DFT results

With DD-PBE0 on HSE06 geometries, we obtain for Ca incorporated on the Y sublattice adjacent to N incorporated on the O sublattice in C-type Y2O3 (charge +1, spin 1/2, on the Y site with 6 O at a mean 2.28 Å, about C1 symmetry, nucleus: Y with 6 O at 2.18 to 2.52 Å, 3.36 Å from the atom with the most spin) (remark: the isotropic part lacks core polarization) a ⁸⁹Y isotropic hyperfine coupling constant of -5.44 MHz and a ⁸⁹Y uniaxial hyperfine constant (A∥ − a_iso)/2 of -0.87 MHz.